Zr$_{2}$PtAl$_{3}$ in No. 194
functional: r2SCAN meta-GGA
D(E$_{F}$) with spin-orbit interaction: 0.56 per eV per atom
binding energy per atom relative to free atoms (SOC included): 5.41 eV atom⁻¹

Sr₂LaRuO₆ in C2/m
functional: r2SCAN meta-GGA
average on-site plus induced spin moment μ$_{s}$ per Ru: 2.93 μ_B

NiRuZnGe in F-43m
functional: r2SCAN meta-GGA
number of electrons in occupied 4s states per Ge atom: 1.4
centre of gravity of the occupied Ge 4s states with respect to the Fermi energy: -10.34 eV
number of electrons in occupied 4p states per Ge atom: 3.1
centre of gravity of the occupied Ge 4p states with respect to the Fermi energy: -5.08 eV

NbBeSi in Pnma
functional: r2SCAN meta-GGA
unscreened Drude plasma energy: 4.24 eV
minimum unscreened plasma energy over polarizations: 3.37 eV
lowest volume plasmon energy E$_{p}$: 20.61 eV
solar absorptance of an opaque sample: 43 %
visible light transmittance of a 10 nm film: 22 %
width of the hyperbolic frequency range: 0.00 eV

Sc$_{4}$GePSe$_{2}$ in No. 10
functional: r2SCAN meta-GGA
shortest Sc–P distance: 2.65 angstrom
shortest Sc–Ge distance: 2.66 angstrom
shortest Sc–Se distance: 2.78 angstrom

Pb$_{4}$Te$_{3}$I$_{2}$ in No. 12
functional: r2SCAN shifted to the HSE06 gap + SOC
refractive index for 589 nm light polarised parallel to the b-axis: 4.08
refractive index at 589 nm in a direction 5° from the a axis: 4.01
n(589 nm) nearly ⊥ ab: 4.56

Na2CeCu2S4 in C2/m
functional: r2SCAN meta-GGA
Cu quadrupolar coupling magnitude: 6.37 MHz
highest pure quadrupole resonance frequency of copper: 3.35 MHz

RbICl$_{4}$ in No. 140
functional: r2SCAN+rVV10
mean atomic volume: 33.2 A^3/atom

LiCo$_{2}$P$_{3}$O$_{10}$ in No. 11
functional: r2SCAN+U
computed minimum direct band gap: 3.58 eV

Pd$_{4}$In in No. 12
functional: r2SCAN meta-GGA
interband part of Im ε(ω) at a photon energy of 0.5 eV: 66
interband part of Im ε(ω) at a photon energy of 0.75 eV: 60
interband part of Im ε(ω) at a photon energy of 1 eV: 45
interband part of Im ε(ω) at a photon energy of 1.25 eV: 32
interband part of Im ε(ω) at a photon energy of 1.5 eV: 25
interband part of Im ε(ω) at a photon energy of 2 eV: 16

SnVF$_{5}$ in No. 71
functional: HSE06 hybrid DFT
max. abs. magnetic moment per V atom (within atomic spheres): 1.53 μ_B

C$_{12}$H$_{14}$Cl$_{4}$N$_{2}$O$_{2}$U in No. 2
functional: r2SCAN+rVV10
enthalpy of formation: -0.55 eV atom⁻¹

Pd6SnBi in P4/mmm
functional: r2SCAN meta-GGA
incompressibility: 151 GPa

RbCuScSe$_{3}$ in No. 11
functional: r2SCAN+rVV10
L* value: 49
a* value: -3
b* coordinate in CIELAB colour space: -12
CIELAB chroma C*: 12

La$_{5}$GaSn$_{2}$ in No. 140
functional: r2SCAN meta-GGA
number of electrons in occupied 5d states per La atom: 2.1
centre of gravity of the occupied La 5d states with respect to the Fermi energy: -1.44 eV
number of electrons in occupied 4f states per La atom: 0.1
centre of gravity of the occupied La 4f states with respect to the Fermi energy: -1.02 eV
number of electrons in occupied 4s states per Ga atom: 1.2
centre of gravity of the occupied Ga 4s states with respect to the Fermi energy: -5.62 eV

KPaVO$_{5}$ in No. 15
functional: r2SCAN shifted to the HSE06 gap
zero-frequency electronic refractive index: 2.01
high-frequency relative permittivity: 4.05
refractive index at a wavelength of 589 nm: 2.22
long-wavelength birefringence: 0.146
birefringence (λ = 589 nm): 0.329
absorption threshold for vertical transitions at α = 1 μm⁻¹: 2.46 eV